Simulation summary

Sc2B [P-6m2] by r²SCAN → ΔEf -0.44 eV per atom
NiSi (nickel monosilicide) [P6/mmm] by r²SCAN → ρ 5.71 g cm⁻³, energy of cohesion 4.99 eV per atom, D(EF) 0.424 per eV per atom [measured: NiSi (B31 (MnP type), Pnma): density = 5.86 g/cm³]